Simulation summary

crystal & system & functional & shortest adsorbate–surface C–Rh distance [Å] & largest change in carbon-carbon bond length on adsorption [Å] & largest change in carbon-hydrogen bond length on adsorption [Å] \\
\hline
C$_2$H$_2$ adsorbed on the bare (111) facet of Rh & adsorbed as the whole molecule, 1.01 per square nanometre & r2SCAN+rVV10 & 1.99 & 0.191 & 0.028 \\